* TiAl2Si (Cmcm): DFT (PBEsol) formation enthalpy -0.32 eV/atom
* In2Se (P-3m1), -0.5% biaxial strain in the (11-20) plane: DFT (PBEsol) average DOS within approximately ±0.2 eV of the Fermi level 0.311 states/eV per atom, Fermi velocity averaged over the Fermi surface 9.130 10⁵ m/s, ΔE vs. the undeformed cell 0.337 meV per atom, half-trace of the in-plane stress tensor (compression negative) -0.385 GPa
* monoclinic Se₆Sn₅ (#12): MACE-MPA-0 (machine-learned potential) average volume per atom 28.1 Å3/atom
* Hg4S2SeTe (Cm): SG4 average volume per atom 28.4 Å3/atom
* LaOs2Si2 (I4/mmm): DFT (PBEsol) average volume per atom 17.5 Å3/atom
* rhombohedral B₂HfO₆Sr (#167): HSE06 hybrid DFT computed electronic band gap 7.11 eV
* rhombohedral LaLiS₂ (#160): PET-MAD-S 1.6 (machine-learned potential) average volume per atom 24.8 Å3/atom
* LaAgZn2 (R-3m): HISS+SOC average DOS within approximately ±0.2 eV of the Fermi level 0.723 states/eV per atom, Fermi velocity averaged over the Fermi surface 5.199 10⁵ m/s
* tetragonal Ag₃AuPt₂ (#123), under 3 GPa pressure: DFT-LDA average volume per atom 15.4 Å3/atom
* hexagonal CGaW₂ (#194): MACE-MPA-0 (machine-learned potential) wavenumber of the lowest-lying optical phonon at the Brillouin zone centre (negative if imaginary) 52.45 cm-1
* rhombohedral Al₄AsP₃ (#160), under 4 GPa pressure: r2SCAN meta-GGA wavenumber of the lowest-lying optical phonon at the Brillouin zone centre (negative if imaginary) 72.01 cm-1, Tr(κL)/3 at 300 K 58.98 W/(m K), κL (⊥ c, 300 K) 69.92 W/(m K), isotropic average of the lattice thermal conductivity tensor at 300 K in the absence of isotopic disorder 58.98 W/(m K)
* KInS2 (R3m): DFT-LDA computed minimum vertical band gap 2.101 eV
* rhombohedral H₃IO (#160): r2SCAN+D3(BJ) average volume per atom 16.4 Å3/atom
* monoclinic AsNbPTa (#7), biaxially strained by +1.5% in the (010) plane: BLYP average volume per atom 18.2 Å3/atom
* tetragonal AsPRh₂Zr₂ (#115): optB88-vdW elastic stiffness c13 124.7 GPa, elastic stiffness c33 207.7 GPa, elastic stiffness c44 66.00 GPa, VRH Poisson's ratio 0.339, vL (polycrystal) 5.533 km s⁻¹, S-wave velocity of the polycrystalline material 2.731 km s⁻¹
* rhombohedral LiSeTeY (#160): HSE06 hybrid DFT computed minimum vertical band gap 3.012 eV